Calculations on WPtZn (space group F-43m) with DFT-r2SCAN yield a V/N of 17.2 Å3/atom. With DFT-r2SCAN, we obtain for the Mo-Al compound Mo$_5$Al$_{22}$ (space group Fdd2, no. 43) a V/N of 15.2 Å3/atom. Calculations on ZrNi8InGa6 (space group P4/mmm) with r²SCAN+rVV10 yield a calculated band gap E$_g$ of 0.00 eV. Calculations on a (1 0 0) slab of BiZn$_6$InSn$_4$O$_6$ (space group Cm, no. 8) with r²SCAN+rVV10 yield a surface formation energy of 0.57 J/m^2. With DFT-r2SCAN, we obtain for a (1 0 0) slab of NaLi$_4$Mg$_4$Zn$_6$Al$_5$Te$_{20}$ (space group I-4, no. 82) a surface formation energy of 0.52 J/m^2. With DFT-HSE06, we obtain for AcAlN2 (space group P21/c) a calculated band gap E$_g$ of 3.53 eV. With r²SCAN+rVV10, we obtain for HfSn2S6 (space group P-31m) a shear modulus of 20 GPa and a Young's modulus of 51 GPa. With HSE06+D3, we obtain for HgCdZn(SH)S$_2$Cl (space group P2$_1$/m, no. 11) a V/N of 21.7 Å3/atom. Calculations on the magnesium beryllium fluoride MgBeF$_4$ (space group Cmcm, no. 63) with DFT-r2SCAN yield a weighted surface energy of the Wulff shape of 0.58 J/m^2, a Wulff area fraction of the main facet family of 50 %, an equilibrium crystal shape (ECS) flatness of 1.17, a degree of elongation of the equilibrium particle shape of 1.07, a Wadell sphericity of the Wulff polyhedron of 0.93 and a 5 nm particle formation energy of -3.585 eV/atom. With DFT-r2SCAN, we obtain for the zirconium molybdenum nitride ZrMo$_3$N$_6$ (space group P6$_3$/mcm, no. 193) a shear modulus of 121 GPa and a Young's modulus of 307 GPa. With DFT-HSE06, we obtain for Ca3Ta4O12F2 (space group R-3m) a calculated band gap E$_g$ of 5.09 eV. With r²SCAN+U, we obtain for Mg3Co2Mn2O8 (space group C2/m) a highest magnetic moment on any atom of 4.22 μ_B, a volume magnetization μ$_{0M}$ of 0.00 T and an energetic preference for ferromagnetism over the lowest-lying alternative ordering of -6 meV per magnetic atom.